C₁₀H₁₆ClNO (#4) was studied in r2SCAN+rVV10, where its n-type DOS effective mass equals 3.2 mₑ, its effective density of states in the conduction band at 300 K equals 1.4e+20 cm^-3, its energy difference between the first and second conduction bands equals 0.36 eV, its valence-band hole effective mass equals 5.0 mₑ, its DOS effective mass m*_DOS (holes) equals 5.9 mₑ and its NV (300 K) equals 3.6e+20 cm^-3. Within r2SCAN+rVV10, C₉H₁₆O₅Si₂ (#15) is found to have an n-type DOS effective mass of 1.9 mₑ, an effective density of states in the conduction band at 300 K of 6.7e+19 cm^-3, an energy difference between the first and second conduction bands of 0.03 eV, a valence-band hole effective mass of 14 mₑ, a DOS effective mass m*_DOS (holes) of 13 mₑ and a NV (300 K) of 1.2e+21 cm^-3. Within r²SCAN, Pb₄O₈BP (#14) is found to have an n-type DOS effective mass of 1.1 mₑ, an effective density of states in the conduction band at 300 K of 2.9e+19 cm^-3, an energy difference between the first and second conduction bands of 0.24 eV, a valence-band hole effective mass of 4.7 mₑ, a DOS effective mass m*_DOS (holes) of 6.2 mₑ and a NV (300 K) of 3.8e+20 cm^-3. Within r²SCAN, Nd₃SbO₇ (#63) is found to have an n-type DOS effective mass of 0.55 mₑ, an effective density of states in the conduction band at 300 K of 1e+19 cm^-3, an energy difference between the first and second conduction bands of 1.11 eV, a valence-band hole effective mass of 1.9 mₑ, a DOS effective mass m*_DOS (holes) of 2.3 mₑ and a NV (300 K) of 9e+19 cm^-3. Within r²SCAN, TlInF6 (P-31c) is found to have an n-type DOS effective mass of 0.49 mₑ, an effective density of states in the conduction band at 300 K of 8.7e+18 cm^-3, an energy difference between the first and second conduction bands of 1.33 eV, a valence-band hole effective mass of 4.0 mₑ, a DOS effective mass m*_DOS (holes) of 11 mₑ and a NV (300 K) of 9.1e+20 cm^-3. Tb₂O₂S (#164) was studied in r²SCAN, where its n-type DOS effective mass equals 1.0 mₑ, its effective density of states in the conduction band at 300 K equals 2.7e+19 cm^-3, its energy difference between the first and second conduction bands equals 2.21 eV, its valence-band hole effective mass equals 1.1 mₑ, its DOS effective mass m*_DOS (holes) equals 2.8 mₑ and its NV (300 K) equals 1.2e+20 cm^-3. Within r2SCAN+rVV10, SnTlCsCl₄ (#107) is found to have an n-type DOS effective mass of 1.6 mₑ, an effective density of states in the conduction band at 300 K of 4.9e+19 cm^-3, an energy difference between the first and second conduction bands of 0.00 eV, a valence-band hole effective mass of 0.26 mₑ, a DOS effective mass m*_DOS (holes) of 0.87 mₑ and a NV (300 K) of 2e+19 cm^-3. Within r²SCAN, CaEu₂B₂O₆ (#12) is found to have an n-type DOS effective mass of 0.48 mₑ, an effective density of states in the conduction band at 300 K of 8.2e+18 cm^-3, an energy offset of the next same-spin conduction band of 1.19 eV, a separation between Ec↑ and Ec↓ of 0.45 eV, a valence-band hole effective mass of 15 mₑ and a DOS effective mass m*_DOS (holes) of 14 mₑ. Within r²SCAN, WPbBa₂O₆ (#12) is found to have an n-type DOS effective mass of 0.89 mₑ, an effective density of states in the conduction band at 300 K of 2.1e+19 cm^-3, an energy difference between the first and second conduction bands of 0.15 eV, a valence-band hole effective mass of 0.49 mₑ, a DOS effective mass m*_DOS (holes) of 0.96 mₑ and a NV (300 K) of 2.3e+19 cm^-3. Ra₂Rb₂O₃ (#12) was studied in r2SCAN+rVV10, where its n-type DOS effective mass equals 0.42 mₑ, its effective density of states in the conduction band at 300 K equals 6.7e+18 cm^-3, its energy difference between the first and second conduction bands equals 2.53 eV, its valence-band hole effective mass equals 2.4 mₑ, its DOS effective mass m*_DOS (holes) equals 6.3 mₑ and its NV (300 K) equals 3.9e+20 cm^-3. Within r²SCAN, PrWN3 (R3c) is found to have an n-type DOS effective mass of 5.9 mₑ, an effective density of states in the conduction band at 300 K of 3.6e+20 cm^-3, an energy difference between the first and second conduction bands of 0.10 eV, a valence-band hole effective mass of 1.6 mₑ, a DOS effective mass m*_DOS (holes) of 3.8 mₑ and a NV (300 K) of 1.8e+20 cm^-3. MnOF (#12) was studied in r2SCAN+U, where its n-type DOS effective mass equals 4.0 mₑ, its effective density of states in the conduction band at 300 K equals 2e+20 cm^-3, its energy offset of the next same-spin conduction band equals 0.97 eV, its valence-band hole effective mass equals 2.3 mₑ, its DOS effective mass m*_DOS (holes) equals 2.4 mₑ and its NV (300 K) equals 9.6e+19 cm^-3. AgRhS2 (P3m1) was studied in r²SCAN, where its n-type DOS effective mass equals 1.1 mₑ, its effective density of states in the conduction band at 300 K equals 3e+19 cm^-3, its energy difference between the first and second conduction bands equals 1.37 eV, its valence-band hole effective mass equals 1.3 mₑ, its DOS effective mass m*_DOS (holes) equals 4.8 mₑ and its NV (300 K) equals 2.7e+20 cm^-3. Within r²SCAN, K2LiCuH4 (Fddd) is found to have an n-type DOS effective mass of 0.81 mₑ, an effective density of states in the conduction band at 300 K of 1.8e+19 cm^-3, an energy difference between the first and second conduction bands of 0.95 eV, a valence-band hole effective mass of 2.9 mₑ, a DOS effective mass m*_DOS (holes) of 4.9 mₑ and a NV (300 K) of 2.7e+20 cm^-3. HgKRb₂F₆ (#2) was studied in r²SCAN, where its n-type DOS effective mass equals 5.4 mₑ, its effective density of states in the conduction band at 300 K equals 3.1e+20 cm^-3, its energy offset of the next same-spin conduction band equals 4.07 eV, its separation between Ec↑ and Ec↓ equals 3.89 eV, its valence-band hole effective mass equals 3.4 mₑ and its DOS effective mass m*_DOS (holes) equals 8.2 mₑ. RuLiF₅ (#15) was studied in r²SCAN, where its n-type DOS effective mass equals 28 mₑ, its effective density of states in the conduction band at 300 K equals 3.8e+21 cm^-3, its energy offset of the next same-spin conduction band equals 0.25 eV, its valence-band hole effective mass equals 8.7 mₑ, its DOS effective mass m*_DOS (holes) equals 18 mₑ and its NV (300 K) equals 1.9e+21 cm^-3. Within r2SCAN+rVV10, Ca(HSeO₄)₂·H₂O (#14) is found to have an n-type DOS effective mass of 0.62 mₑ, an effective density of states in the conduction band at 300 K of 1.2e+19 cm^-3, an energy difference between the first and second conduction bands of 0.31 eV, a valence-band hole effective mass of 4.4 mₑ, a DOS effective mass m*_DOS (holes) of 6.0 mₑ and a NV (300 K) of 3.7e+20 cm^-3. NpMnNaBr₆ (#163) was studied in r2SCAN+U+rVV10, where its n-type DOS effective mass equals 23 mₑ, its effective density of states in the conduction band at 300 K equals 2.8e+21 cm^-3, its energy offset of the next same-spin conduction band equals 0.00 eV, its valence-band hole effective mass equals 46 mₑ, its DOS effective mass m*_DOS (holes) equals 14 mₑ and its NV (300 K) equals 1.3e+21 cm^-3. Within r²SCAN, SrRuO4 (I41/amd) is found to have an n-type DOS effective mass of 9.5 mₑ, an effective density of states in the conduction band at 300 K of 7.3e+20 cm^-3, an energy offset of the next same-spin conduction band of 0.02 eV, a valence-band hole effective mass of 7.1 mₑ, a DOS effective mass m*_DOS (holes) of 13 mₑ and a NV (300 K) of 1.2e+21 cm^-3. Within r2SCAN+rVV10, MnAgRbSe₂ (#67) is found to have an n-type DOS effective mass of 0.82 mₑ, an effective density of states in the conduction band at 300 K of 1.9e+19 cm^-3, an energy offset of the next same-spin conduction band of 0.06 eV, a valence-band hole effective mass of 2.0 mₑ, a DOS effective mass m*_DOS (holes) of 4.0 mₑ and a NV (300 K) of 2e+20 cm^-3. Within r2SCAN+U, MnP₄O₁₁ (#14) is found to have an n-type DOS effective mass of 0.34 mₑ, an effective density of states in the conduction band at 300 K of 5e+18 cm^-3, an energy offset of the next same-spin conduction band of 0.13 eV, a separation between Ec↑ and Ec↓ of 0.16 eV, a valence-band hole effective mass of 25 mₑ and a DOS effective mass m*_DOS (holes) of 13 mₑ. Sn₂CdBeAs₄ (#82) was studied in r2SCAN+rVV10, where its n-type DOS effective mass equals 0.059 mₑ, its effective density of states in the conduction band at 300 K equals 3.6e+17 cm^-3, its energy difference between the first and second conduction bands equals 0.79 eV, its valence-band hole effective mass equals 0.31 mₑ, its DOS effective mass m*_DOS (holes) equals 0.76 mₑ and its NV (300 K) equals 1.7e+19 cm^-3. Within r2SCAN+rVV10, Fr3Ca2I2Cl5 (I4/mmm) is found to have an n-type DOS effective mass of 0.34 mₑ, an effective density of states in the conduction band at 300 K of 4.9e+18 cm^-3, an energy difference between the first and second conduction bands of 0.04 eV, a valence-band hole effective mass of 2.1 mₑ, a DOS effective mass m*_DOS (holes) of 11 mₑ and a NV (300 K) of 8.9e+20 cm^-3. FeRbH₄ (#12) was studied in r²SCAN, where its n-type DOS effective mass equals 7.9 mₑ, its effective density of states in the conduction band at 300 K equals 5.6e+20 cm^-3, its energy offset of the next same-spin conduction band equals 0.18 eV, its valence-band hole effective mass equals 5.5 mₑ, its DOS effective mass m*_DOS (holes) equals 9.5 mₑ and its NV (300 K) equals 7.4e+20 cm^-3. Within r2SCAN+rVV10, NH₄PO₂N₂H₄ (#14) is found to have an n-type DOS effective mass of 0.51 mₑ, an effective density of states in the conduction band at 300 K of 9.2e+18 cm^-3, an energy difference between the first and second conduction bands of 1.90 eV, a valence-band hole effective mass of 6.7 mₑ, a DOS effective mass m*_DOS (holes) of 6.0 mₑ and a NV (300 K) of 3.7e+20 cm^-3. C₁₀H₁₃ClN₄O₃ (#2) was studied in r2SCAN+rVV10, where its n-type DOS effective mass equals 5.3 mₑ, its effective density of states in the conduction band at 300 K equals 3e+20 cm^-3, its energy difference between the first and second conduction bands equals 0.02 eV, its valence-band hole effective mass equals 12 mₑ, its DOS effective mass m*_DOS (holes) equals 9.3 mₑ and its NV (300 K) equals 7.1e+20 cm^-3. Within r²SCAN, CaMg3GeN4 (I41/a) is found to have an n-type DOS effective mass of 0.28 mₑ, an effective density of states in the conduction band at 300 K of 3.7e+18 cm^-3, an energy difference between the first and second conduction bands of 0.89 eV, a valence-band hole effective mass of 5.0 mₑ, a DOS effective mass m*_DOS (holes) of 10 mₑ and a NV (300 K) of 8.1e+20 cm^-3. Cs2Ac2Ti3O10 (I4/mmm) was studied in r²SCAN, where its n-type DOS effective mass equals 1.2 mₑ, its effective density of states in the conduction band at 300 K equals 3.1e+19 cm^-3, its energy difference between the first and second conduction bands equals 0.56 eV, its valence-band hole effective mass equals 3.2 mₑ, its DOS effective mass m*_DOS (holes) equals 7.0 mₑ and its NV (300 K) equals 4.6e+20 cm^-3. Ba₂OBr₂ (#72) was studied in r2SCAN+rVV10, where its n-type DOS effective mass equals 0.59 mₑ, its effective density of states in the conduction band at 300 K equals 1.1e+19 cm^-3, its energy difference between the first and second conduction bands equals 0.85 eV, its valence-band hole effective mass equals 3.6 mₑ, its DOS effective mass m*_DOS (holes) equals 6.4 mₑ and its NV (300 K) equals 4e+20 cm^-3. RbErS₂O₈ (#147) was studied in r²SCAN, where its n-type DOS effective mass equals 0.56 mₑ, its effective density of states in the conduction band at 300 K equals 1.1e+19 cm^-3, its energy difference between the first and second conduction bands equals 0.37 eV, its valence-band hole effective mass equals 9.9 mₑ, its DOS effective mass m*_DOS (holes) equals 19 mₑ and its NV (300 K) equals 2.2e+21 cm^-3. Within r²SCAN, MnCa₅N₅ (#57) is found to have an n-type DOS effective mass of 2.2 mₑ, an effective density of states in the conduction band at 300 K of 8e+19 cm^-3, an energy offset of the next same-spin conduction band of 0.18 eV, a valence-band hole effective mass of 8.9 mₑ, a DOS effective mass m*_DOS (holes) of 8.2 mₑ and a NV (300 K) of 5.8e+20 cm^-3. HgKAsCl₆ (#149) was studied in r2SCAN+rVV10, where its n-type DOS effective mass equals 0.95 mₑ, its effective density of states in the conduction band at 300 K equals 2.3e+19 cm^-3, its energy difference between the first and second conduction bands equals 0.92 eV, its valence-band hole effective mass equals 5.2 mₑ, its DOS effective mass m*_DOS (holes) equals 4.9 mₑ and its NV (300 K) equals 2.8e+20 cm^-3.